DFT results

SiSe2 in I-42d, B on Si's site | DD-RSH-CAM (remark: further charges may be stable) | trap level E_t − E_v (0/−) 0.86 eV | trap depth E_c − E_t (0/−) 2.84 eV
BiSbTe3 in P2/m, Sn on Bi's site | r2SCAN+rVV10 with HSE06 band edges | trap level E_t − E_v (0/−) 0.00 eV | trap depth E_c − E_t (0/−) 0.63 eV
GaAlTe3 in Cc, Fe on Ga's site | r2SCAN+rVV10 with HSE06 band edges | trap level E_t − E_v (0/−) 0.58 eV | trap depth E_c − E_t (0/−) 0.83 eV
orthorhombic magnesium palladium platinum oxide MgPdPt2O6 in Cmmm, iron substituting for magnesium | r2SCAN with HSE06 band edges | trap level E_t − E_v (+/0) 0.86 eV | trap depth E_c − E_t (+/0) 1.31 eV
monoclinic barium titanium oxide BaTi5O11 in P2_1/c, potassium substituting for barium | r2SCAN with HSE06 band edges | trap level E_t − E_v (3+/2+) 1.08 eV | trap depth E_c − E_t (3+/2+) 3.20 eV
alpha-quartz SiO2 in P3_221, complex of nitrogen substituting for oxygen and hafnium substituting for silicon | HSE06 (remark: the host may rearrange around Hf_Si–N_O(+4); Hf_Si–N_O(+4) may not be converged; Hf_Si–N_O(+3) may not be converged) | trap level E_t − E_v (4+/3+) 0.01 eV | trap depth E_c − E_t (4+/3+) 7.77 eV
Y3Au3Bi4 in I-43d, interstitial Y | r2SCAN+rVV10 with HSE06 band edges (remark: further charges may be stable) | trap level E_t − E_v (3+/2+) 0.60 eV | trap depth E_c − E_t (3+/2+) 0.14 eV
tetragonal LaOF in P4/nmm, C on O's site | HSE06 | trap level E_t − E_v (4+/2+) 2.80 eV | trap depth E_c − E_t (4+/2+) 3.56 eV | trap level E_t − E_v (2+/+) 2.99 eV | trap depth E_c − E_t (2+/+) 3.37 eV | trap level E_t − E_v (−/2−) 3.88 eV | trap depth E_c − E_t (−/2−) 2.49 eV